DFT results

compound & space group & case & method & remark & result \\
\hline
LuNi4Sn & F-43m & r2SCAN structure & r2SCAN & - & average Fermi velocity 2.93 ×10⁵ m/s \\
initially bare Al(100), after adsorbing 6.3 O per nm² & - & reaction O(g) → O(surface), 1.27 nm² cell & RPBE//r2SCAN+rVV10 & r2SCAN+rVV10 missed its lab check; a rebuilt layer, which a real surface needn't reach & cumulative average reaction energy up to this coverage, starting from zero -7.07 eV \\
regular O atom near the interface of amorphous Al2O3 on ZnO(11-20) & - & 2.3 Å into the amorphous Al2O3 from interface 2, total charge +1, reaction: O-H → H on another O, sought towards the channel's middle & HSE06 & one path at one site in one model; an end point may not be fully relaxed; not checked against measurements & energy barrier from the initial state to the transition state 0.52 eV; energy of the transition state relative to the final state 0.62 eV; reaction energy -0.09 eV \\
the gas-phase reaction SiF4(NHMe2) → SiF4 + HNMe2 & - & - & a collision-limit estimate on CCSD(T)//PBE0-D3(BJ) & not checked against measurements & upper limit of log10 k∞ (k∞ in s⁻¹) at 200 °C 12.8 \\
isolated neutral P–S diatomic system & - & lowest electronic state found, relative to the separate atoms & scalar-relativistic ωB97M-V & not checked against measurements & E$_{int}$ at R = 0.9 Å 100.4 eV; E$_{int}$ at R = 1 Å 66.44 eV; E$_{int}$ at R = 1.1 Å 41.74 eV; E$_{int}$ at R = 1.2 Å 24.32 eV; E$_{int}$ at R = 1.3 Å 12.63 eV; E$_{int}$ at R = 1.4 Å 5.089 eV \\
amorphous Ta2O5 with 4.7 OH per nm² & - & reaction O-H* + Ru(EtCp)2 → O-Ru(EtCp)* + EtCpH (Ru(EtCp)2 = bis(ethylcyclopentadienyl)ruthenium) at a full inhibitor layer of bis(dimethylamino)dimethylsilane (bound by SiMe2(NMe2)2 + H* → SiC4H12N* + C2H7N; 3.1 per nm²), 1.27 nm² cell, gas at 10 Pa & transition-state theory on r2SCAN+rVV10 & not checked against measurements; from a constrained structure, not a true saddle; one patch of a glass that a learned potential made; the slab has a lower form; with estimated vibrations & log10 of the pre-exponential factor for the reaction from the adsorbed state in s⁻¹ at 250 °C 12.0; log10 of the forward rate constant from the adsorbed state (s⁻¹) at 250 °C -48.5 \\
the gas-phase dissociative ionization e⁻ + TiCp2Me2 → TiCp2Me + CH3⁺ + 2 e⁻ & - & - & B2GP-PLYP-D3(BJ)//ωB97X-D3(BJ) & not checked against measurements & thermochemical threshold at 0 K 11.74 eV \\
polar dissociation of an isolated SiH(NCO) molecule to SiH⁺ and NCO⁻ by electron impact & - & - & PBE0-D3(BJ)//ωB97X-D3(BJ) & not checked against measurements & thermochemical threshold at 0 K 9.33 eV \\
bare NiSi(010), in the setting Pnma, whose b is the shortest axis versus amorphous SiO2 with 4.1 OH per nm² & - & initial uptake of tricarbonyl(trimethylenemethane)ruthenium with no inhibitor, precursor at 10 Pa & transition-state theory on optB88-vdW//r2SCAN+rVV10 (no better than guessing on published processes) & r2SCAN+rVV10 missed its lab check on sticking probabilities; first steps on ideal surfaces, not a film's selectivity; one patch of a glass that a learned potential made; the reference surface relaxed to a lower form; the slab has a lower form; this approach missed its lab check on selectivity; uptake on NiSi(010) may be too high & orders of magnitude in uptake-rate ratio, NiSi(010) over SiO$_2$, at 150 °C 4.6 \\
O-substituted wurtzite AlN (anion-site fraction 6.25%) with compensating cation vacancies (cation-site fraction 2.08%) & - & (0001) film at 0% biaxial strain, Al47N45O3 cell & r2SCAN+rVV10 & - & effective coordination of Al atoms 4.0; average length of bonds to Al 1.882 Å; effective coordination of N atoms 4.0; average length of bonds to N 1.886 Å; effective coordination of O atoms 3.0; average length of bonds to O 1.818 Å \\
α-quartz SiO$_2$ & - & vacancy–arsenic defect pair (VO–AsSi), in its lowest form at each charge & DD-r2SCAN & not checked against measurements & relaxation volume of the defect with charge 0 -1.5 Å^3 \\
gas-phase dissociative ionization e⁻ + GeMe3F → GeMe2F⁺ + CH3 + 2 e⁻ & - & - & B2GP-PLYP-D3(BJ)//ωB97X-D3(BJ) & not checked against measurements & thermochemical threshold at 0 K 10.43 eV \\
amorphous In-Ga-Zn oxide (In:Ga:Zn = 2:1:2) & - & O atom (bonded to 2 Ga and 2 Zn at 1.85 to 2.36 Å), defect-free, quenched sample 3 & r2SCAN with semicore states & such values missed their lab check; a learned potential made the glass & ¹⁷O quadrupolar coupling constant C_Q 2.61 MHz \\
AlHF$_2$(a) → AlF$_2$(a) + H(a) on the W(110) facet & - & - & harmonic transition-state theory on r2SCAN+rVV10//rev-vdW-DF2 & the same calculation in rev-vdW-DF2 missed its lab check on barriers & log10 of the rate constant of the forward reaction in s⁻¹ at 200 °C 13.0; log10 of the rate constant of the forward reaction in s⁻¹ at 300 °C 13.1; log10 of the rate constant of the forward reaction in s⁻¹ at 400 °C 13.1; lg(k$_{rev}$/s⁻¹) at 300 °C, site-normalised, unit coverages 11.8; log10 of the fraction of gas-phase collisions with the surface that lead to reaction at 300 °C 0.0 \\
a-InGaZnO$_4$ (6.9 OH/nm²) & - & surface O atom (bonded to H and In, and to Al of the adsorbate; donating an H bond to O; 0.1 Å above the adsorbate-free surface's top heavy atom) beside the adsorbed product of the step O-AlCl2* + H2O → O-AlCl(OH)* + HCl (earlier: AlCl3 monomer binds at O-H and loses Cl as HCl), coverage 0.86 per nm² & r2SCAN+rVV10 & one small patch, and a learned potential made the glass; the surface is metastable, as it has a lower form; the product may have lower forms & d(O–H) 0.99 Å; d(O–In) 2.16 Å; distance from surface O to the bonded Al atom of the adsorbate 1.80 Å; donated H-bond length (H···O) 1.77 Å \\
CaAgBi & P6$_3$/mmc, no. 194 & r2SCAN structure & r2SCAN + SOC + Boltzmann transport with a constant mean free path & not checked against measurements; without dispersion, so weakly bound layers or chains may lie too far apart; its Fermi surface is small, so slight doping could change this greatly & transverse ordinary magnetoresistance Δρ/ρ$_0$ (three-axis mean, B × mean free path = 100 T·nm) 3.2 %; transverse ordinary magnetoresistance Δρ/ρ$_0$ (three-axis mean, B × mean free path = 1000 T·nm) 140 %; longitudinal orbital magnetoresistance Δρ/ρ at Bℓ = 100 T nm, averaged over three axes 0.63 %; longitudinal orbital magnetoresistance Δρ/ρ at Bℓ = 1000 T nm, averaged over three axes 10 % \\